Compound, Symmetry, Case, Functional, Magnetization M [Bohr magnetons per atom]
MnFe4Pt3Ni4, "Pmmm, #47", -, optB88-vdW, 1.53
MnCoAs3, "Cmmm, #65", -, rev-vdW-DF2, 0.58
Hf2FeGe, Cmcm, -, r²SCAN, 0.18
BaOsF6, "R-3m, #166", at 2.5 GPa, rMS-RPBEl, 0.25